Calculated properties

PBEsol ΔSCF on r2SCAN+rVV10 geometries predicts that a surface As atom (bonded to 3 Ga, and to W of the adsorbate; 0.2 Å below the adsorbate-free surface's top heavy atom) beside intact adsorbed WF6 on GaAs(110) (clean surface) (adsorbate coverage of 0.74 per nm²) (remark: its lab check passed, but had no case like this; its calibration, in a metal, may not carry over) has an As 3d5/2 binding energy (referenced to the vacuum level of the adsorbate-free surface, calibrated to one measured line) of 45.95 eV.
harmonic transition-state theory on RPBE//rev-vdW-DF2 gives Al(CH₃CH(CH₂)CH₃)F₂* → Al(CH₃CH(CH₂)CH₃)F* + F* on the Al-terminated Ni₂Al₃(10-11) surface a decadic logarithm of the forward rate coefficient in s⁻¹ at 200 °C of 6.2, a decadic logarithm of the forward rate coefficient in s⁻¹ at 300 °C of 7.5, a decadic logarithm of the forward rate coefficient in s⁻¹ at 400 °C of 8.3, a 300 °C reverse rate constant per site at unit coverages, log10(k/s⁻¹) of 10.0 and a reactive sticking coefficient at 300 °C (log10) of 0.0.
PBEsol ΔSCF on HSE06 geometries predicts that an Al atom (bonded to 2 O at 1.77 to 1.79 Å, 1 C at 1.97 Å and 1 Al at 2.59 Å; 2.0 Å from the defect's centre; 1.1 Å into the amorphous Al2O3 from the interface at the C face (000-1) of 4H-SiC) at an O vacancy (charge -1; spin moment 1 μB; 1.8 Å into the amorphous Al2O3 from the interface at the C face (000-1) of 4H-SiC) in a stack of Al₂O₃/4H-SiC(0001) stack (remark: atoms' shifts narrowly missed their lab check; one small model of the interface; the mean of any spin-split line; the frozen core made Al's shifts 12% off in test molecules) has an Al 2p binding energy shift relative to the average inside the defect-free amorphous Al₂O₃ of -1.89 eV.
ωB97M-V//r2SCAN+rVV10 gives the reaction Sc(NMe2)2* + F* + Ga(NMe2)3(g) → Sc(NMe2)3* + GaF(NMe2)2(g) at a top Sc atom (originally bonded to 5 F) on ScF₃(100) surface at its five-coordinated site (1.62 nm² surface cell) (remark: not checked against measurements; a state may be metastable; includes a rearrangement of the surface) a reaction energy of the ligand's uptake of 0.98 eV.